Calculated properties

| compound | symmetry | method | first-neighbor distance r(Fe–Si) [Å] | first-neighbor distance r(Mn–Si) [Å] | first-neighbor distance r(Ca–Si) [Å] |
|---|---|---|---|---|---|
| CaMnFeSi2 | I-4m2 | r2SCAN meta-GGA | 2.41 | 2.41 | 3.06 |